First-principles data

the gas-phase protolysis MoO2BrF + HF → MoO2F2 + HBr was studied in ωB97X-D3(BJ), where its distance between the newly bonded Mo and F atoms in the first product equals 1.84 Å, its MBO(Mo–F) for the new bond in the first product equals 0.82, its Hirshfeld atomic charge of molybdenum in product 1 equals 1.10 e, its r(H–Br) for the bond formed in the second product equals 1.42 Å and its Mayer's bond order for the new hydrogen-bromine bond in the second-listed product equals 0.99.
Within ωB97X-D3(BJ), gas-phase abstraction from MoF5 by SiCl3 to form MoF4 and SiCl3F is found to have a length of the reacting Mo–F bond in the first reactant of 1.81 Å, a BO_Mayer(Mo–F) of the reacting bond in reactant 1 of 0.96 and a q_Hirshfeld(Mo) in the first reactant of 1.08 e.